Computed values

At the LDA level, a neutral Zr vacancy (site 1 of 2) in Zr6C5O (C2/m) (36-atom cell, from the pure elements) (remark: doubtful: it includes the strain energy of another functional's geometry) shows an E_f of 7.77 eV. At the PBEsol level, a neutral C vacancy (next to 3 Nb and 3 Ti) in Ti3Nb2Al2C3 (R-3m) (40-atom cell, from the pure elements) shows an E_f of 2.24 eV.